First-principles data

CLi (space group Immm, No. 71), -2.4% equibiaxial strain in (001) by DFT-PBEsol => strain energy E$_s$ 5.864 meV per atom, mean in-plane stress σ$_∥$ (positive = tensile) -3.312 GPa
Ge$_3$Mn$_4$Si (space group R3, No. 146), (11$\bar{2}$0) in-plane biaxial strain of +3%, no out-of-plane cell relaxation by DFT-PBE => average nearest-neighbor distance 2.428 angstrom, shortest Ge–neighbor distance in the first coordination shell 2.427 angstrom, distance from Ge to its farthest first-shell neighbor 3.025 angstrom